{"formula": "MgSc₂O₄", "sg": "No. 139", "xc": "PBE", "reciprocal of the direction-averaged inverse hole effective mass [m_0]": 1.062}
{"formula": "InGa₃As₂Sb₂", "sg": "No. 6", "case": "-3% (001) biaxial strain", "xc": "PBE", "a-axis lattice constant [Å]": 7.267, "lattice parameter b [Å]": 4.176, "c [Å]": 7.590, "volumetric mass density [g cm⁻³]": 5.461, "average nearest-neighbor distance [Å]": 2.561, "minimum first-shell distance around Ga [Å]": 2.525}